DFT results

| Formula | Space group | System | Functional | Remark | Result |
|---|---|---|---|---|---|
| ordered Cd₀.₅Hg₀.₅As₂ | P222₁, no. 17 | 2 + 2 superlattice | DFT (r2SCAN) | doubtful | DOS within ~0.4 eV of E_F 0.110 states/eV per atom |
| NbMoSe₄ | Cm, no. 8 | - | r2SCAN+D3(BJ) | doubtful | DOS within ~0.4 eV of E_F 0.453 states/eV per atom |
| ordered Zr₀.₅Ti₀.₅NbSi₂ | Pmmn, no. 59 | 2 + 2 superlattice | DFT-PBE | - | DOS within ~0.4 eV of E_F 0.494 states/eV per atom |
| HfCo₂Si | P4/mmm, no. 123 | - | DFT (LDA) | - | DOS within ~0.4 eV of E_F 0.675 states/eV per atom |
| ordered Mo₀.₅W₀.₅GeSi | Cmmm, no. 65 | 1 + 1 superlattice | DFT (r2SCAN) | - | DOS within ~0.4 eV of E_F 0.153 states/eV per atom |
| CoNiSi₂Ge₂ | R3̄m, no. 166 | 2 + 2 superlattice | DFT-PBEsol | - | DOS within ~0.4 eV of E_F 0.251 states/eV per atom |
| Pd₂NiPtGe₄ | Pm, no. 6 | 2 + 2 superlattice | DFT-PBEsol | - | DOS within ~0.4 eV of E_F 0.285 states/eV per atom |
| Ti₂AlN MAX phase | - | - | DFT-PBEsol | - | DOS within ~0.4 eV of E_F 0.453 states/eV per atom |
| CoNi₃Si₈ | C2/m, no. 12 | - | DFT-PBE | - | DOS within ~0.4 eV of E_F 0.184 states/eV per atom |
| BaSrNbTiO₆ | P4/mmm, no. 123 | 2 + 2 superlattice | DFT-PBEsol | doubtful: the k-mesh, or the interpolation on it, may be too coarse | DOS within ~0.4 eV of E_F 0.204 states/eV per atom |
| PdPtGe₂ | P2₁/c, no. 14 | 2 + 2 superlattice | DFT (LDA) | - | DOS within ~0.4 eV of E_F 0.299 states/eV per atom |
| SrGaSi | Pmna, no. 53 | 2 + 2 superlattice | DFT (r2SCAN) | - | DOS within ~0.4 eV of E_F 0.402 states/eV per atom |
| HfZr₂MoC₂N₂ | Pm, no. 6 | 2 + 2 superlattice | optB88-vdW | - | DOS within ~0.4 eV of E_F 0.418 states/eV per atom |
| WRuIr2 | Pmm2 | - | DFT-PBE | - | DOS within ~0.4 eV of E_F 0.615 states/eV per atom |
| Pb₄GeCSn₂ | P3m1, no. 156 | 1 + 1 superlattice | rSCAN | - | DOS within ~0.4 eV of E_F 0.400 states/eV per atom |
| full-Heusler Co₂MnSb | - | - | PW91 | - | DOS within ~0.4 eV of E_F 0.456 states/eV per atom; electron spin polarization in an energy window around E_F 7.48 %; highest spin magnetic moment among all atomic sites 3.377 μ_B |